Computed values

| Crystal | Space group | System | Theory | Calculated min. direct gap [eV] |
|---|---|---|---|---|
| PbZn2O3 | Immm, #71 | in the unit cell of BaZn2O3 | DSH | 3.374 |